Simulation summary

When TaCo3Ru4 (space group P-6m2, No. 187) is calculated with r2SCAN meta-GGA, the shear modulus is 108 GPa and the Young's modulus is 281 GPa.
When KCo3Ru4O12 (space group Im-3, No. 204) is calculated with r2SCAN meta-GGA, the volume is 10.2 Å³ per atom.